Calculated properties

r2SCAN run on half-Heusler ErNiSb (F-43m, #216), temp. 300 K finished: ω at 50% κ_ph accumulation = 69 1/cm, ω at 90% κ_ph accumulation = 146 1/cm
r2SCAN+U run on SrNiSi2O6 (C2/c, #15) finished: E_hull = 0.0 meV atom⁻¹, calculated density = 4.32 g cm⁻³
r2SCAN+U and HSE06 run on Sr2ScWO6 (R-3) finished: electronic contribution to the dielectric constant = 5.16, ε_0 − ε_∞ = 22.3, index of refraction (n) = 2.27, double refraction = 0.030, reflectance R (hν < E_g) = 0.151, α_e = 17.9 Å³ per formula unit
r2SCAN+U run on Mn3O2F4 (P4_2/mnm, #136) finished: Mn RMS displacement per axis at 298 K = 0.079 angstrom, O RMS displacement per axis at 298 K = 0.095 angstrom, F RMS displacement per axis at 298 K = 0.102 angstrom
r2SCAN run on W3P (I-42m, #121) finished: DOS at the Fermi level (SOC included) = 0.58 per eV per atom, cohesion energy calculated with SO coupling = 6.63 eV/atom
r2SCAN run on TlCuZrS3 (Cmcm, #63), temp. 300 K finished: ω at 50% κ_ph accumulation = 97 1/cm, ω at 90% κ_ph accumulation = 185 1/cm
r2SCAN run on ZnAlON (Pca2_1, #29) finished: Zn RMS displacement per axis at 0 K = 0.041 angstrom, Al RMS displacement per axis at 0 K = 0.042 angstrom, O RMS displacement per axis at 0 K = 0.052 angstrom, N RMS displacement per axis at 0 K = 0.049 angstrom
r2SCAN run on polydymite (trinickel tetrasulfide) finished: upper limit of the phonon spectrum = 407 1/cm, mean phonon frequency = 255 1/cm, Debye temperature from the first moment of the phonon density of states = 488 K, width of the largest phonon bandgap = 7 1/cm, zero-point energy = 47.4 meV atom⁻¹, constant-volume specific heat capacity at 298 K = 0.501 kJ/(kg K)
r2SCAN + spin-orbit coupling run on CaMg3(CO3)4 (R32), holes (remark: The holes are so heavy that they may hop rather than move in bands, which the calculation assumes) finished: Seebeck coefficient at room temperature and a carrier concentration of 1e+18 cm⁻³ = 790 uV/K, Seebeck coefficient at room temperature and a carrier concentration of 1e+19 cm⁻³ = 591 uV/K, Seebeck coefficient at room temperature and a carrier concentration of 1e+20 cm⁻³ = 392 uV/K, Seebeck coefficient at room temperature and a carrier concentration of 1e+21 cm⁻³ = 186 uV/K
HSE06 + spin-orbit coupling run on MgHg2CdTe4 (I-42m, #121), holes in the valence band finished: Seebeck coefficient at 600 K and a carrier concentration of 1e+18 cm⁻³ = 560 uV/K, Seebeck coefficient at 600 K and a carrier concentration of 1e+19 cm⁻³ = 364 uV/K, Seebeck coefficient at 600 K and a carrier concentration of 1e+20 cm⁻³ = 178 uV/K, Seebeck coefficient at 600 K and a carrier concentration of 1e+21 cm⁻³ = 62 uV/K
r2SCAN run on MgCdZn2O4 (I-42m), at 300 K finished: κ_L along a in a single 100 nm grain = 7.7 W/(m·K), b-axis κ_ph within one 100 nm crystallite = 7.7 W/(m·K), lattice thermal conductivity κ_L of an individual 100 nm crystallite along the c axis = 5.8 W/(m·K)
r2SCAN run on Cd2UO5 (C2/c), at 300 K finished: 100 × F_cubic/F_harmonic at classical thermal displacements = 17, percentage contribution of four-phonon processes to the scattering of heat-carrying phonons = 21, tunnelling contribution as a percentage of thermal conductivity = 28